1. He/h-BN (one atom on a pristine free-standing monolayer): HSE06-D3(BJ) on r²SCAN+rVV10 geometries (remark: r2SCAN+rVV10 missed its lab check on the few such cases measured) adsorption energy E_ads in the physisorbed state (negative when bound) -0.020 eV
2. atomic F on the Si-terminated C54-TiSi2(111) surface, axes a < b < c, 1.5 F atoms/nm², most stable site: rev-vdW-DF2 (remark: this method missed its lab check on pure metals; the clean surface is partly reconstructed) adsorption energy (F taken from gaseous HF minus ½ H2, negative if exothermic) -1.17 eV
3. one He atom on free-standing graphene with a 21.8° tilt boundary of pentagons and heptagons: HSE06-D3(BJ) on r²SCAN+rVV10 geometries (remark: r2SCAN+rVV10 missed its lab check on the few such cases measured) adsorption energy E_ads in the physisorbed state (negative when bound) -0.018 eV
4. DMAC on H-capped Ge(111) (one H per top Ge), coverage 0.80 per nm², intact: rev-vdW-DF2//r²SCAN+rVV10 (remark: not checked against measurements) adsorption energy referenced to ½ [Me2AlCl]2 0.15 eV
5. BH3 on the Si(100)-(2×1):H surface, one H on every dimer atom, coverage 0.85 per nm², intact: RPBE-D3//r²SCAN+rVV10 (remark: not checked against measurements) binding energy relative to ½ B2H6 (negative = more stable than ½ B2H6) 0.23 eV
6. H/InN(0001), reaction GaCl(g) → GaCl* (adsorption of a growth species), H on three top atoms in four, 1.30 nm² cell: ωB97M-V//r²SCAN+rVV10 (remark: not checked against measurements) energy of adsorption (negative when energetically favourable) -1.19 eV
7. B_ad on TaSi2(10-12) (Si termination), 1.0 B atoms/nm², most stable site: rev-vdW-DF2 (remark: this method missed its lab check on pure metals) ΔE_B = E(B*) + (3/2) E(H2, gas) − E(*) − E(BH3, gas) -0.99 eV
8. AlMe2Cl adsorbed on GaN(0001), with three Cl for every four top Ga atoms, coverage 0.95 per nm², intact: r²SCAN+rVV10 (remark: not checked against measurements; the slab has an unscreened polarization field; at best metastable, as a reacted form is lower in r2SCAN+rVV10; a bond of the surface opens) adsorption energy referenced to ½ [Me2AlCl]2 0.00 eV
9. one NO molecule on a freestanding h-BN monolayer with one hydrogen-passivated nanopore (a six-atom hexagon removed, 6 rim atoms, one H per rim atom): RPBE-D3(0) on r²SCAN+rVV10 geometries (remark: r2SCAN+rVV10 missed its lab check on the few such cases measured; the molecule can also react with the sheet) adsorption energy E_ads in the physisorbed state (negative when bound) -0.130 eV
10. clean GaAs(110), reaction As2(g) → As2* (adsorption of a growth species), 1.35 nm² cell: RPBE//r²SCAN+rVV10 (remark: not checked against measurements) energy of adsorption (negative when energetically favourable) -0.52 eV
11. AlMe2Cl adsorbed on bare amorphous HfO2, coverage 0.84 per nm², intact: r²SCAN+rVV10 (remark: not checked against measurements; one small patch, and a learned potential made the glass) adsorption energy referenced to ½ [Me2AlCl]2 -2.55 eV
12. adsorbed TMA on clean tantalum (110), coverage 0.81 per nm², intact: r²SCAN+rVV10 in VASP (remark: this method missed its lab check; at best metastable, as a reacted form is lower in r2SCAN+rVV10) E(adsorbate/surface) − E(surface) − ½E(Al2Me6) -1.59 eV
13. H adatom on the mixed Al/Rh-terminated RhAl(110) surface, 1.3 H atoms/nm², most stable site: rev-vdW-DF2 (remark: this method missed its lab check on pure metals) adsorption energy of H relative to ½ H2(g) (negative = exothermic) -0.46 eV
14. silicon atom adsorbed on the (111) surface of copper, 2.0 Si atoms/nm², most stable site: BEEF-vdW on rescaled rev-vdW-DF2 geometries (remark: the same calculation in rev-vdW-DF2 missed its lab check on pure metals) adsorption energy (Si taken from solid Si, negative if exothermic) 0.81 eV
15. AlMe3 adsorbed on Si0.5Ge0.5(100)-(2×1), with one H on each dimer atom, coverage 0.82 per nm², intact: r²SCAN+rVV10 (remark: not checked against measurements; one random arrangement of the alloy; at best metastable, as a reacted form is lower in r2SCAN+rVV10) E(adsorbate/surface) − E(surface) − ½E(Al2Me6) 0.01 eV
16. AlMe2Cl adsorbed on α-cristobalite SiO2(101) with 4.9 OCH3 per nm², coverage 0.61 per nm², intact: r²SCAN+rVV10 (remark: not checked against measurements; distant slab atoms move, so it may depend on the cell's size; at best metastable, as a reacted form is lower in r2SCAN+rVV10) adsorption energy referenced to ½ [Me2AlCl]2 -0.52 eV
17. AlCl3 adsorbed on a free monolayer of MoS2, coverage 0.72 per nm², intact: ωB97M-V//r²SCAN+rVV10 (remark: not checked against measurements) binding energy relative to ½ Al2Cl6 (negative = more stable than ½ Al2Cl6) -0.11 eV
18. (2 × 2) reconstruction of H-covered InP(001), reaction InCl(g) → InCl* (adsorption of a growth species), one H on each dimer, 1.39 nm² cell: HSE06-D3(BJ)//r²SCAN+rVV10 (remark: not checked against measurements) adsorption energy (negative if bound) -1.20 eV
19. bare GaSb(110), reaction GaCH3(g) → GaCH3* (adsorption of a growth species), 1.58 nm² cell: r²SCAN+rVV10 (remark: not checked against measurements) energy of adsorption (negative when energetically favourable) -1.84 eV
20. one He atom on free-standing monolayer 1H-WS2 with two S vacancies, one in each face and as close as they can be: r²SCAN+rVV10 (remark: r2SCAN+rVV10 missed its lab check on the few such cases measured) adsorption energy E_ads in the physisorbed state (negative when bound) -0.021 eV
21. AlMe3 adsorbed on bare rutile GeO2(110), coverage 0.93 per nm², intact: r²SCAN+rVV10 (remark: not checked against measurements; the gap nearly closes, so it's sensitive to the cell and method; depends on the slab's thickness; at best metastable, as a reacted form is lower in r2SCAN+rVV10) E(adsorbate/surface) − E(surface) − ½E(Al2Me6) -0.74 eV
22. bare GaP (110) surface, reaction InCl(g) → InCl* (adsorption of a growth species), 1.25 nm² cell: rev-vdW-DF2//r²SCAN+rVV10 (remark: not checked against measurements) adsorption energy (negative if bound) -0.99 eV
23. one Ne atom on free-standing monolayer h-BN with a triangular nine-atom hole (six B and three N) whose 9 rim atoms each carry one H: RPBE-D3(0) on r²SCAN+rVV10 geometries (remark: r2SCAN+rVV10 missed its lab check on the few such cases measured) adsorption energy E_ads in the physisorbed state (negative when bound) -0.075 eV
24. AlCl3(ads) on bare α-phase Al2O3(0001), coverage 0.73 per nm², intact: RPBE-D3//r²SCAN+rVV10 (remark: not checked against measurements) binding energy relative to ½ Al2Cl6 (negative = more stable than ½ Al2Cl6) -4.51 eV